compound & space group & method & result \\
\hline
CsKNaSb & P3̄m1, no. 164 & r2SCAN+rVV10 & zz component of the Cs electric-field-gradient tensor in its principal axis system -2.33 ×10²¹ V/m²; EFG asymmetry (Cs) 0.00; Cs NQCC (absolute value) 0.193 MHz; highest ν_NQR(Cs) 0.041 MHz; zz component of the K electric-field-gradient tensor in its principal axis system -0.63 ×10²¹ V/m²; EFG asymmetry (K) 0.00 \\
Rb₂SrCeBr₈ & P2/m, no. 10 & r2SCAN with spin–orbit coupling & valence-band spin splitting 0.00 meV; α (VB spin splitting) 0.00 eV Å; spin-orbit-induced spin splitting in the conduction band 0.00 meV; spin-splitting coefficient α_CB 0.00 eV Å \\
K₅CoPoO₂ & P4/mmm, no. 123 & r2SCAN+rVV10 & E_hull 0.0 meV/atom; cohesive energy per atom 3.19 eV per atom; ρ 3.18 g/cm3; DFT+SOC formation energy -1.189 eV per atom \\
Ba₂RhPdBi₄ & Amm2, no. 38 & r2SCAN+rVV10 & Drude plasma frequency 2.94 eV; root-mean-square Fermi velocity 4.98 ×10⁵ m/s; resistivity–mean free path product (ρλ) 31.7 ×10⁻¹⁶ Ω m²; plasma frequency along the direction where it is lowest 1.93 eV; largest principal plasma frequency 3.92 eV; product of resistivity and electron mean free path along the most favourable axis 20.1 ×10⁻¹⁶ Ω m² \\
Ti₂Mn₂RuIrSi₂ & P4̄m2, no. 115 & r2SCAN meta-GGA & Curie point T_c 121 K; T_ord (mean field) 141 K; Weiss constant θ 141 K; bandwidth of the spin-wave dispersion 194 meV \\
Bi₂O₂(SO₃) & P1, no. 1 & r2SCAN meta-GGA & bandgap (r2SCAN, SOC not included) 2.52 eV \\
K₄CuZn₃F₁₂ & I4/mmm, no. 139 & r2SCAN+U & Cu NQCC (absolute value) 161 MHz; highest ν_NQR(Cu) 80.7 MHz \\
Sr₂CuRuO₆ & I4/m, no. 87 & HSE06 hybrid DFT & computed band gap E_g 0.84 eV \\
La₄Pd₁₂As & Im3̄m, no. 229 & r2SCAN meta-GGA & zz component of the La electric-field-gradient tensor in its principal axis system -0.70 ×10²¹ V/m²; EFG asymmetry (La) 0.00; La NQCC (absolute value) 3.48 MHz; highest ν_NQR(La) 0.745 MHz; zz component of the As electric-field-gradient tensor in its principal axis system 0.00 ×10²¹ V/m² \\
KCoMn2Br8 & P2/m & r2SCAN+U+rVV10 & cell volume per atom 27.8 Å3/atom \\
LaUCl6 & P-6 & r2SCAN+U & U spin moment magnitude (with SOC) 2.67 Bohr magnetons \\
MgTi₄Ru₅ & P4/mmm, no. 123 & r2SCAN meta-GGA & imaginary part of the dielectric constant due to interband transitions at 3 eV 27; imaginary part of the dielectric constant due to interband transitions at 5 eV 12 \\
ordered CuI₀.₅Cl₁.₅ & Pm, no. 6 & r2SCAN+rVV10 & cell volume per atom 24.1 Å3/atom \\
TiCu₄ZnAl₂ & P4/mmm, no. 123 & r2SCAN meta-GGA & computed band gap E_g 0.00 eV \\
Ti4AuIn & Cmmm & r2SCAN meta-GGA & volume-normalised absorption cross-section of a small spherical particle in water over 400–700 nm 14 μm²/μm³; volume-normalised absorption cross-section of a small spherical particle in water over 700–1350 nm 4.1 μm²/μm³ \\
SrZnIO6 & P312 & r2SCAN meta-GGA & total spin moment (SOC included) 1.00 μB per formula unit \\